{"compound": "HAlO2", "space_group": "Pmn21", "system": "+1.5% biaxial strain in the (001) plane", "method": "DFT-PBEsol", "longest distance from Al to its first shell of neighbours [Å]": 2.006, "strain normal to the (001) plane [%]": -0.592}